Simulation summary

Q: What does HSE06 give for orthorhombic LaPd₂Hg₂ (Fmmm, No. 69)?
A: The volume is 22.6 Å³ per atom.